crystal; symmetry; theory; result
P-3m1 MgBr2(0001) on R-3m Tl2O(0001); -; r2SCAN+rVV10; "W_sep 0.201 J/m²; shortest nearest-neighbour distance across the interface 3.79 Å; interface dipole -0.125 eV"
hexagonal Ti(10-11) on top of orthorhombic YAlO3(001); -; r2SCAN+rVV10; "shortest nearest-neighbour distance across the interface 2.00 Å; interface dipole 0.945 eV"
AlInO6Te; P321, #150; r2SCAN+rVV10; formation enthalpy -2.03 eV per atom
cubic KMgF3(110)/rhombohedral RbLaO2(10-14) interface; -; r2SCAN+rVV10 with HSE06 band edges; "valence band offset of KMgF3 with respect to RbLaO2 -5.03 eV; conduction band offset of KMgF3 with respect to RbLaO2 0.0227 eV"
cubic KBr(100)/orthorhombic Cu2CdGeS4(110) interface; -; r2SCAN+rVV10 with HSE06 band edges; "valence band offset of KBr with respect to Cu2CdGeS4 -1.77 eV; conduction band offset of KBr with respect to Cu2CdGeS4 2.05 eV"
GaSb/AlAs0.5Sb0.5 heterojunction, coherently strained to (001)-oriented In0.7Al0.3As; -; HSE06 + spin-orbit coupling; "conduction band offset of AlAs0.5Sb0.5 with respect to GaSb -0.0496 eV; valence band offset of GaSb with respect to AlAs0.5Sb0.5 0.861 eV; calculated bandgap of GaSb 0.701 eV; calculated bandgap of AlAs0.5Sb0.5 1.51 eV"
fcc Pt(111) on top of hexagonal TiSe(10-10); -; r2SCAN+rVV10; "W_sep 3.42 J/m²; shortest nearest-neighbour distance across the interface 2.40 Å; Φ(Pt) − Φ(TiSe) 1.86 eV"
MoSSe on PtS2; -; r2SCAN+rVV10 with HSE06 band edges; conduction band offset of MoSSe with respect to PtS2 0.561 eV